Computed values

Cu2O(100) surface bearing 5.6 bridging OH groups per nm², representing the native oxide of copper, reaction CoCp(CO)2 → C7H4CoO2* + H* (by C-H scission; CoCp(CO)2 = dicarbonyl(cyclopentadienyl)cobalt), 1.43 nm² cell; r2SCAN+rVV10; Bader partial charge on the reacting Cu atom in the transition-state structure 0.52 e; Bader partial charge on the reacting O atom in the transition-state structure -1.17 e; Bader partial charge on the reacting C atom in the transition-state structure -0.36 e; Bader partial charge on the reacting H atom in the transition-state structure 0.41 e
an isolated pair of neutral B and Bi atoms, lowest electronic state found, relative to the separate atoms; scalar-relativistic MP2 (remark: not checked against measurements; lacks spin-orbit coupling, which matters here); interaction energy at a separation of 0.8 Å 146.4 eV; interaction energy at a separation of 0.9 Å 91.51 eV; interaction energy at a separation of 1 Å 58.22 eV; interaction energy at a separation of 1.1 Å 37.20 eV; interaction energy at a separation of 1.2 Å 23.47 eV; interaction energy at a separation of 1.3 Å 14.32 eV